First-principles data

formula & system & method & remark & result \\
\hline
baddeleyite-type hafnium(IV) oxide & tungsten-oxygen pair (W_Hf–O_i), charge -1, spin 1/2, about C1 symmetry, nucleus: O with 1 W at 2.01 Å, 2 Hf at 2.14 to 2.22 Å and 1 O at 2.26 Å, part of the defect, 2.01 Å from the atom with the most spin & PBEsol on HSE06 geometries & - & isotropic hyperfine interaction with the oxygen-17 nucleus -2.98 MHz; electron–nuclear dipolar coupling constant T for ¹⁷O (A∥ = A_iso + 2T) -6.49 MHz; eQV_zz/h at the ¹⁷O nucleus -3.22 MHz; spin-up minus spin-down electron count in the atom's Voronoi cell 0.041 electrons \\
α-aluminum(III) oxide & carbon-yttrium pair (C_O–Y_Al), charge +3, spin 1/2, about C1 symmetry, nucleus: O with 1 C at 1.40 Å and 3 Al at 1.94 to 2.11 Å, 1.4 Å from the atom with the most spin & r²SCAN on HSE06 geometries & in a test radical the isotropic part was over 25% off the all-electron value & isotropic hyperfine interaction with the oxygen-17 nucleus -19.5 MHz; electron–nuclear dipolar coupling constant T for ¹⁷O (A∥ = A_iso + 2T) -15.3 MHz \\